4H-silicon carbide, K-for-Si substitution, 4H, site Si_k, q = +1, 2S = 2, n_def = 1 × 10²⁰ cm⁻³, no phonon-carrier scattering
functional: HSE06 (partly with r2SCAN force constants) + T-matrix and Boltzmann transport
remark: the same calculation in r2SCAN missed its lab check on dopants that give free carriers; the defect's scattering is probably a little low; leaves out scattering by the defect's spin or reorientation; from a small supercell, whose images affect the defect strongly
average inverse relaxation time for phonon-defect scattering at 2 THz (force-constant change ΔK only): 1.0 ns⁻¹
average inverse relaxation time for phonon-defect scattering at 3 THz (force-constant change ΔK only): 7.3 ns⁻¹
average inverse relaxation time for phonon-defect scattering at 4 THz (force-constant change ΔK only): 53 ns⁻¹
average inverse relaxation time for phonon-defect scattering at 6 THz (force-constant change ΔK only): 240 ns⁻¹
average inverse relaxation time for phonon-defect scattering at 8 THz (force-constant change ΔK only): 130 ns⁻¹
average inverse relaxation time for phonon-defect scattering at 12 THz (force-constant change ΔK only): 110 ns⁻¹